Simulation summary

Task: estimate the r2SCAN result for Ba7Pd2In2 in Cmmm.
Answer: C_abs/V of a small sphere in water (400–700 nm) 27 μm²/μm³ and C_abs/V of a small sphere in water (700–1350 nm) 9.2 μm²/μm³

Q: What does r2SCAN give for B2 PuRu?
A: The C_abs/V of a small sphere in water (400–700 nm) is 12 μm²/μm³ and the C_abs/V of a small sphere in water (700–1350 nm) is 3.3 μm²/μm³.

Task: estimate the r2SCAN result for ScCu4 in I4/m.
Answer: C_abs/V of a small sphere in water (400–700 nm) 16 μm²/μm³ and C_abs/V of a small sphere in water (700–1350 nm) 3.7 μm²/μm³

Task: estimate the r2SCAN result for MgZn in Cmcm.
Answer: C_abs/V of a small sphere in water (400–700 nm) 6.4 μm²/μm³ and C_abs/V of a small sphere in water (700–1350 nm) 2.7 μm²/μm³

Q: What does r2SCAN give for Ba2Pt6BAs in R-3m?
A: The C_abs/V of a small sphere in water (400–700 nm) is 19 μm²/μm³ and the C_abs/V of a small sphere in water (700–1350 nm) is 5.6 μm²/μm³.

Q: What does r2SCAN give for LaRh6GeSi3 in P-6m2?
A: The C_abs/V of a small sphere in water (400–700 nm) is 13 μm²/μm³ and the C_abs/V of a small sphere in water (700–1350 nm) is 4.0 μm²/μm³.

Task: estimate the r2SCAN result for Ca5Mg3 in I4/mcm.
Answer: C_abs/V of a small sphere in water (400–700 nm) 78 μm²/μm³ and C_abs/V of a small sphere in water (700–1350 nm) 3.1 μm²/μm³

Q: What does r2SCAN+rVV10 give for Y4GaTe2S in P2/m?
A: The C_abs/V of a small sphere in water (400–700 nm) is 19 μm²/μm³ and the C_abs/V of a small sphere in water (700–1350 nm) is 10 μm²/μm³.

Q: What does r2SCAN give for NdB4 in P4/mbm?
A: The C_abs/V of a small sphere in water (400–700 nm) is 19 μm²/μm³ and the C_abs/V of a small sphere in water (700–1350 nm) is 8.9 μm²/μm³.

Task: estimate the r2SCAN result for Ba3ZrIr2O9 in P63/mmc.
Answer: C_abs/V of a small sphere in water (400–700 nm) 5.6 μm²/μm³ and C_abs/V of a small sphere in water (700–1350 nm) 2.9 μm²/μm³

Q: What does r2SCAN give for C15 LaMg2?
A: The C_abs/V of a small sphere in water (400–700 nm) is 24 μm²/μm³ and the C_abs/V of a small sphere in water (700–1350 nm) is 4.5 μm²/μm³.

Q: What does r2SCAN give for Eu2Tc2O7 in Fd-3m?
A: The C_abs/V of a small sphere in water (400–700 nm) is 5.5 μm²/μm³ and the C_abs/V of a small sphere in water (700–1350 nm) is 3.9 μm²/μm³.

Task: estimate the r2SCAN result for LaRhAs2 in Cmcm.
Answer: C_abs/V of a small sphere in water (400–700 nm) 16 μm²/μm³ and C_abs/V of a small sphere in water (700–1350 nm) 7.2 μm²/μm³

Task: estimate the r2SCAN result for CaNiAl3 in Pnma.
Answer: C_abs/V of a small sphere in water (400–700 nm) 14 μm²/μm³ and C_abs/V of a small sphere in water (700–1350 nm) 6.0 μm²/μm³

Q: What does r2SCAN give for Sc2Pd4Sn3 in P-3m1?
A: The C_abs/V of a small sphere in water (400–700 nm) is 17 μm²/μm³ and the C_abs/V of a small sphere in water (700–1350 nm) is 5.0 μm²/μm³.

Q: What does r2SCAN give for SrLaAg2 in Fm-3m?
A: The C_abs/V of a small sphere in water (400–700 nm) is 30 μm²/μm³ and the C_abs/V of a small sphere in water (700–1350 nm) is 12 μm²/μm³.

Task: estimate the r2SCAN result for Sc2Ni3Zn2 in R-3m.
Answer: C_abs/V of a small sphere in water (400–700 nm) 17 μm²/μm³ and C_abs/V of a small sphere in water (700–1350 nm) 7.2 μm²/μm³

Q: What does r2SCAN give for HfZrCuGe4 in Cmcm?
A: The C_abs/V of a small sphere in water (400–700 nm) is 11 μm²/μm³ and the C_abs/V of a small sphere in water (700–1350 nm) is 4.0 μm²/μm³.

Q: What does r2SCAN give for W3MnB4 in Pmm2?
A: The C_abs/V of a small sphere in water (400–700 nm) is 14 μm²/μm³ and the C_abs/V of a small sphere in water (700–1350 nm) is 4.3 μm²/μm³.

Q: What does r2SCAN give for AmOCl in P4/nmm?
A: The C_abs/V of a small sphere in water (400–700 nm) is 0.56 μm²/μm³ and the C_abs/V of a small sphere in water (700–1350 nm) is 2.9 μm²/μm³.

Task: estimate the r2SCAN result for La3TlC in Pm-3m.
Answer: C_abs/V of a small sphere in water (400–700 nm) 19 μm²/μm³ and C_abs/V of a small sphere in water (700–1350 nm) 5.5 μm²/μm³

Task: estimate the r2SCAN result for Ta2CoRh in P4/mmm.
Answer: C_abs/V of a small sphere in water (400–700 nm) 12 μm²/μm³ and C_abs/V of a small sphere in water (700–1350 nm) 4.6 μm²/μm³

Q: What does r2SCAN give for BaGaSn2 in P21/m?
A: The C_abs/V of a small sphere in water (400–700 nm) is 12 μm²/μm³ and the C_abs/V of a small sphere in water (700–1350 nm) is 6.1 μm²/μm³.

Q: What does r2SCAN give for Y2RuAu in P4/mmm?
A: The C_abs/V of a small sphere in water (400–700 nm) is 20 μm²/μm³ and the C_abs/V of a small sphere in water (700–1350 nm) is 6.8 μm²/μm³.

Q: What does r2SCAN give for Ti2PdPt2 in P4/mbm?
A: The C_abs/V of a small sphere in water (400–700 nm) is 12 μm²/μm³ and the C_abs/V of a small sphere in water (700–1350 nm) is 5.1 μm²/μm³.

Task: estimate the r2SCAN result for TaPd3Zn2 in P4/mmm.
Answer: C_abs/V of a small sphere in water (400–700 nm) 18 μm²/μm³ and C_abs/V of a small sphere in water (700–1350 nm) 4.9 μm²/μm³

Task: estimate the r2SCAN result for Sc6As5S in C2/m.
Answer: C_abs/V of a small sphere in water (400–700 nm) 12 μm²/μm³ and C_abs/V of a small sphere in water (700–1350 nm) 4.8 μm²/μm³

Task: estimate the r2SCAN result for Mg6Ag5Ga in Cmmm.
Answer: C_abs/V of a small sphere in water (400–700 nm) 9.2 μm²/μm³ and C_abs/V of a small sphere in water (700–1350 nm) 2.6 μm²/μm³

Q: What does r2SCAN give for Y6CS5 in C2/m?
A: The C_abs/V of a small sphere in water (400–700 nm) is 35 μm²/μm³ and the C_abs/V of a small sphere in water (700–1350 nm) is 12 μm²/μm³.

Task: estimate the r2SCAN result for Ti3Au2In3 in P-62m.
Answer: C_abs/V of a small sphere in water (400–700 nm) 15 μm²/μm³ and C_abs/V of a small sphere in water (700–1350 nm) 4.6 μm²/μm³

Task: estimate the r2SCAN result for Ni2RhPtGe2 in P4mm.
Answer: C_abs/V of a small sphere in water (400–700 nm) 13 μm²/μm³ and C_abs/V of a small sphere in water (700–1350 nm) 4.1 μm²/μm³

Q: What does r2SCAN give for Y2Ir2In in C2/c?
A: The C_abs/V of a small sphere in water (400–700 nm) is 14 μm²/μm³ and the C_abs/V of a small sphere in water (700–1350 nm) is 5.8 μm²/μm³.